Calculated properties

F₉Fe₂NaSn (C2/c) was studied in r2SCAN meta-GGA, where its highest spin moment of any atom equals 4.260 μB.
Within PBE+U, O₆RhSr₂V (Fm3̄m) is found to have a highest spin moment of any atom of 0.000 μB.